Crystal, Space group, System, Method, Remark, Result
ordered Nb0.5Ta0.5, #65, constrained to the NbW lattice, DFT-PBE, -, density of states at the Fermi energy 1.287 states/eV per atom; Fermi-surface average of vF 5.765 10⁵ m/s; G_VRH 62.70 GPa; VRH Young's modulus 172.8 GPa; Poisson's ratio νH in the Hill approximation 0.379; polycrystalline longitudinal sound velocity 4.889 km/s
Mn4Co4CN, P4/mmm, -, DFT-PBEsol, doubtful, density of states at the Fermi energy 1.097 states/eV per atom; spin polarization ratio near the Fermi energy -30.33 %
MnFePt2, #123, -, DFT-r2SCAN, not the ground state, density of states at the Fermi energy 0.436 states/eV per atom; spin polarization ratio near the Fermi energy -42.17 %; maximum atom-resolved spin moment 4.001 μ_B
PdNi, #166, "(0001) biaxial strain, ε = -0.75%", DFT-PBE, -, density of states at the Fermi energy 1.663 states/eV per atom; Fermi-surface average of vF 2.893 10⁵ m/s; spin polarization ratio near the Fermi energy -82.17 %; maximum atom-resolved spin moment 0.856 μ_B; strain energy 1.587 meV/atom; average in-plane stress (tensile positive) -2.543 GPa
CaCu5-type GdCu5, -, "(0001) biaxial strain, ε = -1%", DFT-r2SCAN, -, density of states at the Fermi energy 0.584 states/eV per atom; spin polarization ratio near the Fermi energy 14.40 %; average in-plane stress (tensile positive) -1.847 GPa
ZrCl, R-3m, -, PBE+D3(BJ), -, density of states at the Fermi energy 0.294 states/eV per atom; Fermi-surface average of vF 2.047 10⁵ m/s
CoSb6Te2, #189, -, DFT-PBE, -, density of states at the Fermi energy 0.634 states/eV per atom
TlAuNP, #160, under 3 GPa pressure, DFT-PBEsol, -, density of states at the Fermi energy 0.570 states/eV per atom
Sn2VTe3S2Se, P3m1, -, PBE+D3(BJ), -, density of states at the Fermi energy 0.643 states/eV per atom; spin polarization ratio near the Fermi energy 45.96 %; maximum atom-resolved spin moment 1.440 μ_B
TlBPAs, #160, -, DFT-r2SCAN, -, density of states at the Fermi energy 0.083 states/eV per atom
Cu7Zn, #10, -, PBE+D3(BJ), -, density of states at the Fermi energy 0.295 states/eV per atom
ordered TaTe1.5Se0.5, #156, -, optB88-vdW, -, density of states at the Fermi energy 1.046 states/eV per atom
VGeSi, #107, -, vdW-DF-cx, -, density of states at the Fermi energy 0.425 states/eV per atom; Fermi-surface average of vF 4.968 10⁵ m/s
Mn2FeCo, #123, +2% axial strain in the [001] direction, DFT-PBEsol, doubtful, density of states at the Fermi energy 0.901 states/eV per atom
Ta2MoHg, Fm-3m, -, DFT-r2SCAN, doubtful, density of states at the Fermi energy 0.162 states/eV per atom; Fermi-surface average of vF 2.333 10⁵ m/s
Te, Pm-3m, -3.6% biaxial strain in the (001) plane, r2SCAN+D3(BJ), doubtful, density of states at the Fermi energy 0.543 states/eV per atom; Fermi-surface average of vF 15.45 10⁵ m/s